DFT results

hexagonal Y₃Sc₂Ge₃ (yttrium scandium germanide) [P6₃/mcm, No. 193] was studied in DFT (r2SCAN), where its main component V_zz of the EFG tensor at Ge equals 7.18 ×10²¹ V/m², its Ge-site field-gradient asymmetry parameter equals 0.75, its Ge quadrupolar coupling constant C_Q (absolute value) equals 34.0 MHz and its highest nuclear quadrupole resonance frequency of germanium equals 5.40 MHz.
Within DFT (r2SCAN), monoclinic AuScS₂ (gold scandium sulfide) [P2/c, No. 13] is found to have a main component V_zz of the EFG tensor at Sc of 0.84 ×10²¹ V/m², a Sc-site field-gradient asymmetry parameter of 0.67, a Sc quadrupolar coupling constant C_Q (absolute value) of 4.49 MHz, a highest nuclear quadrupole resonance frequency of scandium of 0.917 MHz, a main component V_zz of the EFG tensor at S of 7.40 ×10²¹ V/m² and a S-site field-gradient asymmetry parameter of 0.06.
monoclinic Sr-Pt-Cu compound Sr₃PtCu [P2₁/m, No. 11] was studied in DFT (r2SCAN), where its main component V_zz of the EFG tensor at Cu equals -3.91 ×10²¹ V/m², its Cu-site field-gradient asymmetry parameter equals 0.26, its Cu quadrupolar coupling constant C_Q (absolute value) equals 20.8 MHz and its highest nuclear quadrupole resonance frequency of copper equals 10.5 MHz.
orthorhombic Y₂Si (yttrium silicide) [Cmcm, No. 63] was studied in DFT (r2SCAN), where its main component V_zz of the EFG tensor at Si equals -3.16 ×10²¹ V/m² and its Si-site field-gradient asymmetry parameter equals 0.40.
Within DFT (r2SCAN), tetragonal Ba-Mg-Co-Ga compound BaMg₂CoGa [P4/mmm, No. 123] is found to have a main component V_zz of the EFG tensor at Ba of 0.15 ×10²¹ V/m², a Ba-site field-gradient asymmetry parameter of 0.00, a Ba quadrupolar coupling constant C_Q (absolute value) of 0.873 MHz, a highest nuclear quadrupole resonance frequency of barium of 0.436 MHz, a main component V_zz of the EFG tensor at Mg of -3.27 ×10²¹ V/m² and a Mg-site field-gradient asymmetry parameter of 0.38.
Within DFT (r2SCAN), Ag2Au2Zn3 [C2/m] is found to have a main component V_zz of the EFG tensor at Ag of -2.13 ×10²¹ V/m² and an Ag-site field-gradient asymmetry parameter of 0.88.
Within r²SCAN+rVV10, monoclinic YPS₄ [C2/m, No. 12] is found to have a main component V_zz of the EFG tensor at Y of -5.17 ×10²¹ V/m², an Y-site field-gradient asymmetry parameter of 0.80, a main component V_zz of the EFG tensor at P of 2.66 ×10²¹ V/m² and a P-site field-gradient asymmetry parameter of 0.80.
Within r²SCAN+rVV10, tetragonal RbAg₃Br₄ (rubidium silver bromide) [I4̄2m, No. 121] is found to have a main component V_zz of the EFG tensor at Rb of 0.09 ×10²¹ V/m², a Rb-site field-gradient asymmetry parameter of 0.00, a Rb quadrupolar coupling constant C_Q (absolute value) of 0.292 MHz, a highest nuclear quadrupole resonance frequency of rubidium of 0.146 MHz, a main component V_zz of the EFG tensor at Br of -17.1 ×10²¹ V/m² and a Br-site field-gradient asymmetry parameter of 0.86.
Within DFT (r2SCAN), rhombohedral Fe₃ZnC (iron zinc carbide) [R3̄m, No. 166] is found to have a main component V_zz of the EFG tensor at Fe of -10.5 ×10²¹ V/m², a Fe-site field-gradient asymmetry parameter of 0.30, a main component V_zz of the EFG tensor at Zn of 0.97 ×10²¹ V/m², a Zn-site field-gradient asymmetry parameter of 0.00, a Zn quadrupolar coupling constant C_Q (absolute value) of 2.85 MHz and a highest nuclear quadrupole resonance frequency of zinc of 0.856 MHz.
Within r²SCAN+rVV10, monoclinic CrTiTe₄ (chromium titanium telluride) [P2/m, No. 10] is found to have a main component V_zz of the EFG tensor at Cr of -2.07 ×10²¹ V/m², a Cr-site field-gradient asymmetry parameter of 0.77, a Cr quadrupolar coupling constant C_Q (absolute value) of 7.53 MHz, a highest nuclear quadrupole resonance frequency of chromium of 4.12 MHz, a main component V_zz of the EFG tensor at Ti of -2.77 ×10²¹ V/m² and a Ti-site field-gradient asymmetry parameter of 0.23.
BaCuAs [P63/mmc] was studied in r²SCAN+rVV10, where its main component V_zz of the EFG tensor at Ba equals -7.12 ×10²¹ V/m², its Ba-site field-gradient asymmetry parameter equals 0.00, its Ba quadrupolar coupling constant C_Q (absolute value) equals 40.6 MHz, its highest nuclear quadrupole resonance frequency of barium equals 20.3 MHz, its main component V_zz of the EFG tensor at Cu equals 11.3 ×10²¹ V/m² and its Cu-site field-gradient asymmetry parameter equals 0.00.
Within DFT (r2SCAN), hexagonal ordered LaNiSb₀.₅P₀.₅ [P6̄m2, No. 187] is found to have a main component V_zz of the EFG tensor at La of -3.19 ×10²¹ V/m², a La-site field-gradient asymmetry parameter of 0.00, a La quadrupolar coupling constant C_Q (absolute value) of 15.9 MHz, a highest nuclear quadrupole resonance frequency of lanthanum of 3.41 MHz, a main component V_zz of the EFG tensor at Sb of 1.06 ×10²¹ V/m² and a Sb-site field-gradient asymmetry parameter of 0.00.
Hf5TiIn6 [Immm] was studied in DFT (r2SCAN), where its main component V_zz of the EFG tensor at Ti equals 3.31 ×10²¹ V/m², its Ti-site field-gradient asymmetry parameter equals 0.20, its Ti quadrupolar coupling constant C_Q (absolute value) equals 19.8 MHz and its highest nuclear quadrupole resonance frequency of titanium equals 4.22 MHz.
tetragonal Ru-Ga compound Ru₂Ga [I4/mmm, No. 139] was studied in DFT (r2SCAN), where its main component V_zz of the EFG tensor at Ru equals -1.19 ×10²¹ V/m², its Ru-site field-gradient asymmetry parameter equals 0.00, its Ru quadrupolar coupling constant C_Q (absolute value) equals 13.2 MHz, its highest nuclear quadrupole resonance frequency of ruthenium equals 3.97 MHz, its main component V_zz of the EFG tensor at Ga equals -7.53 ×10²¹ V/m² and its Ga-site field-gradient asymmetry parameter equals 0.00.
tetragonal Ba-Cu-Zn compound BaCu₄Zn₉ [I4/mcm, No. 140] was studied in DFT (r2SCAN), where its main component V_zz of the EFG tensor at Cu equals -1.37 ×10²¹ V/m², its Cu-site field-gradient asymmetry parameter equals 0.76, its Cu quadrupolar coupling constant C_Q (absolute value) equals 7.30 MHz and its highest nuclear quadrupole resonance frequency of copper equals 3.99 MHz.
Within r²SCAN+rVV10, monoclinic LiTl₃Pa₂Se₆ (lithium thallium protactinium selenide) [C2/m, No. 12] is found to have a main component V_zz of the EFG tensor at Li of 0.054 ×10²¹ V/m², a Li-site field-gradient asymmetry parameter of 0.16, a Li quadrupolar coupling constant C_Q (absolute value) of 0.053 MHz and a highest nuclear quadrupole resonance frequency of lithium of 0.026 MHz.